First-principles data

Compound, Symmetry, System, Theory, VBM depth below vacuum [eV]
(011) Be2GaSi2N5 surface, C222_1, -, r²SCAN, 6.1
thallium hafnium oxide (Tl2HfO3), P2_1, (001) face, r2SCAN+rVV10, 5.1
copper gallium telluride (CuGaTe2), Pna2_1, (010) face, r2SCAN+rVV10, 4.8
LaAuO2, R-3m, (01-12) surface, r²SCAN, 4.8